Calculated properties

compound	system	functional	remark	result
reaction cyclo[CH(Si)CHCHCHCH]* → (Cp)* + Si* on Co/Si-terminated CoSi(100)	-	RPBE//rev-vdW-DF2	-	activation barrier from the adsorbed reactant 0.21 eV
transfer of an acetylacetonate ligand from Rh(acac)(CO)2* to the Rh(111) surface, leaving Rh(CO)2*	acac: acetylacetonate	RPBE//rev-vdW-DF2	the barrier may be too low, as DFT didn't follow the whole path; DFT didn't follow the whole path	activation barrier from the adsorbed reactant 0.90 eV; energy of the transition state relative to the gas-phase reactant 0.23 eV
dissociation of CH3CCH* into CH2CCH* and H* on Si-terminated hexagonal MoSi2(10-11)	-	optB88-vdW//rev-vdW-DF2	the same calculation in rev-vdW-DF2 missed its lab check	activation barrier from the adsorbed reactant 0.68 eV; energy of the transition state relative to the gas-phase reactant -1.88 eV
the reaction SiHF2* → SiF2* + H* on Si-terminated MnP-type RhSi(011) (axes b < a < c)	-	RPBE//rev-vdW-DF2	-	activation barrier from the adsorbed reactant 0.26 eV
cleavage of cyclo[CH(SiCl3)CHCHCHCH]* to give C5H5* and SiCl3* over Si-terminated IrSi(011) (unit cell with b < a < c)	-	rev-vdW-DF2	this method missed its lab check	activation barrier from the adsorbed reactant 1.64 eV; energy of the transition state relative to the gas-phase reactant -0.20 eV
Si3H8_ads → SiH3SiH2_ads + SiH3_ads step on the Ru/Si-terminated surface of CsCl-type RuSi(110)	-	RPBE//rev-vdW-DF2	an adsorbate has partly split; the barrier may be too low, as DFT didn't follow the whole path; it probably has a faster way to split	activation barrier from the adsorbed reactant 1.13 eV
reaction Ti(N(CH3)2)2Cl2* → Ti(N(CH3)2)Cl2* + N(CH3)2* on Al-terminated γ-TiAl(110)	-	optB88-vdW//rev-vdW-DF2	the same calculation in rev-vdW-DF2 missed its lab check	activation barrier from the adsorbed reactant 0.68 eV; energy of the transition state relative to the gas-phase reactant -1.73 eV
reaction MeCpH* → (MeCp)* + H* on Sc/Si-terminated ScSi(010) (axes c < a < b)	MeCpH: 1-methylcyclopentadiene	RPBE//rev-vdW-DF2	-	activation barrier from the adsorbed reactant 0.23 eV; energy of the transition state relative to the gas-phase reactant 0.00 eV